First-principles data

- phosphosilicate glass with one P to eight Si (modelled as Si32P4O74), reaction P-O + H2S → P-SH + H-O of one molecule with one P-O bond, at one 1.58 Å bond picked as typical, with the attacked P bonded to 4 O, and the leaving O to 2 P at an angle of 132° to the bond, in the product: r2SCAN+rVV10 (remark: the glass is a bond-switching model) QTAIM charge of the attacked P center 3.33 e, Bader effective charge of the departing O atom -1.44 e, QTAIM charge of the molecule's S atom -0.34 e, q_Bader(transferred H) 0.68 e